Formula & System & Theory & Remark & Result \\
\hline
metal-ferroelectric-metal stack of (001)-oriented P4mm PbZr0.5Ti0.5O3 and Rh(001) electrodes at zero bias & 17 cation planes thick, ending in PbO, ordered alloy, fcc Rh strained to fit the film, single domain, planes counted from the interface that the polarization points away from & r2SCAN+rVV10 & not checked against measurements; the electrode is strained by up to 6.0%; an interface reacted & out-of-plane polar cation-anion offset in cation plane 7 0.49 Å; out-of-plane polar cation-anion offset in cation plane 8 0.36 Å; out-of-plane polar cation-anion offset in cation plane 9 0.49 Å; out-of-plane polar cation-anion offset in cation plane 10 0.36 Å; out-of-plane polar cation-anion offset in cation plane 11 0.49 Å; out-of-plane polar cation-anion offset in cation plane 12 0.36 Å \\
wurtzite Al0.67Sc0.33N(0001) capacitor with short-circuited Mo(110) electrodes & 8 cation planes thick, ordered alloy with zigzag chains of the rarer cation, bcc Mo strained to fit the film, single domain, with Mg in place of all the outermost cations at its top interface, polarized toward the top interface, planes counted from the interface that the polarization points away from & r2SCAN+rVV10 & not checked against measurements; an interface reacted & out-of-plane polar cation-anion offset in cation plane 7 0.50 Å; out-of-plane polar cation-anion offset in cation plane 8 0.00 Å \\